HSE predicts that PbCdSn2Se4 (space group C2/m, #12) has a shortest Pb nearest-neighbour distance of 3.054 Å and a maximum first-shell bond length around lead of 3.063 Å.
r²SCAN predicts that Sr2CaPbTe4 (space group P2/m, #10) has a shortest Pb nearest-neighbour distance of 3.275 Å and a maximum first-shell bond length around lead of 3.276 Å.